Li2CaBr4 (space group C2/m) was studied in PET-MAD-S 1.6+D3(BJ) (machine-learned potential), where its lowest optical phonon at the zone centre (negative if imaginary) equals 45.55 cm⁻¹.